Calculated properties

crystal & space group & theory & result \\
\hline
SrPbNb2O6 & Fm-3m & DFT (r2SCAN) & calculated density 7.218 g cm⁻³; average nearest-neighbour interatomic distance 2.192 Å; a-axis length 8.096 Å; mean separation ⟨d⟩ between lead and its 12 closest neighbors 2.862 Å; mean separation ⟨d⟩ between strontium and its 12 closest neighbors 2.862 Å \\
Sc2InY3Al6N12 & P31m & DFT-PBE & calculated density 4.085 g cm⁻³; average nearest-neighbour interatomic distance 1.977 Å; a-axis length 5.874 Å; c-axis length 10.90 Å; mean separation ⟨d⟩ between indium and its 4 closest neighbors 2.142 Å; mean separation ⟨d⟩ between scandium and its 4 closest neighbors 2.082 Å \\
HfAl2Ru3 & P-3m1 & DFT-PBEsol & calculated density 10.36 g cm⁻³; average nearest-neighbour interatomic distance 2.598 Å; a-axis length 4.339 Å; c-axis length 5.267 Å; mean separation ⟨d⟩ between hafnium and its 8 closest neighbors 2.670 Å; mean separation ⟨d⟩ between aluminum and its 8 closest neighbors 2.640 Å \\
C1 O4 Si1 & #20 & DFT-PBEsol & calculated density 2.836 g cm⁻³; average nearest-neighbour interatomic distance 1.423 Å; a-axis length 6.254 Å; unit-cell edge length b 6.260 Å; c-axis length 6.227 Å; mean separation ⟨d⟩ between silicon and its 4 closest neighbors 1.633 Å \\
Al3 As2 Ga2 P1 Sb2 & #8 & DFT-PBE & calculated density 4.201 g cm⁻³; average nearest-neighbour interatomic distance 2.486 Å; a-axis length 21.68 Å; unit-cell edge length b 4.169 Å; c-axis length 5.858 Å; β (conventional cell) 105.7 deg \\
Cu2 Ni1 O4 & #74 & DFT-PBEsol & calculated density 6.111 g cm⁻³; average nearest-neighbour interatomic distance 1.903 Å; a-axis length 5.571 Å; unit-cell edge length b 5.644 Å; c-axis length 8.636 Å; mean separation ⟨d⟩ between nickel and its 4 closest neighbors 1.895 Å \\
ordered Mg$_{0.5}$Cd$_{0.5}$ & #38 & DFT-PBEsol & calculated density 5.516 g cm⁻³; average nearest-neighbour interatomic distance 3.023 Å; a-axis length 5.084 Å; unit-cell edge length b 9.206 Å; c-axis length 5.276 Å; mean separation ⟨d⟩ between cadmium and its 12 closest neighbors 3.074 Å \\
Cd1 Mg1 O8 Zn6 & #6 & DFT (r2SCAN) & calculated density 5.505 g cm⁻³; average nearest-neighbour interatomic distance 1.983 Å; a-axis length 5.702 Å; unit-cell edge length b 3.277 Å; c-axis length 10.61 Å; β (conventional cell) 90.07 deg \\